First-principles data

Task: estimate the PBEsol result for gamma′-NbCo3.
Answer: volume 12 Å³ per atom

Q: What does PBEsol give for L12 Mn3Ge (space group Pm-3m)?
A: The volume is 12 Å³ per atom.

Q: What does LDA give for Fe2GaV (space group Fm-3m) (-2.25% biaxial strain in the (001) plane)?
A: The volume is 11 Å³ per atom.

Task: estimate the PBEsol result for Ag2B2SeTe3 (space group C2).
Answer: volume 22 Å³ per atom